Calculated properties

HSE06 gives Li incorporated on the Ti sublattice in orthorhombic CaTi2O4 (Cmcm) (1 in 12) a substitution energy of 0.06 eV. MACE-MPA-0 (machine-learned potential) gives Cd incorporated on the In sublattice in tetragonal CuInSiTe4 (I-4) (1 in 5) a substitution energy of 0.13 eV. r2SCAN predicts that I substituting for Te in rock-salt SnTe (Fm-3m) (1 in 16) (remark: doubtful: the cells may differ in a second way, such as a distortion that only some of them made, so their differences needn't come from the stated change) has a substitution energy of 0.49 eV. PBEsol gives Zr incorporated on the Y sublattice in monoclinic ordered YSc0.5Al0.5N2 (C2/m) (1 in 8) a substitution energy of -0.76 eV. PBEsol gives V substituting for W in β-WB (Cmcm) (1 in 14) a substitution energy of -1.30 eV. rMS-RPBEl gives Ti incorporated on the Hf sublattice in cubic HfPd3 (Pm-3m) (1 in 8) (remark: doubtful: it includes the strain energy of another functional's geometry) a substitution energy of 0.84 eV. PET-OMat-S (machine-learned potential) gives In substituting for Sn (site 2 of 4) in Pb2Sn4Se5Te (P3m1) (1 in 12) a substitution energy of 0.04 eV. PBEsol gives Hf incorporated on the Ti sublattice in tetragonal TiRuAl5 (P4/mmm) (1 in 4) a substitution energy of -0.14 eV.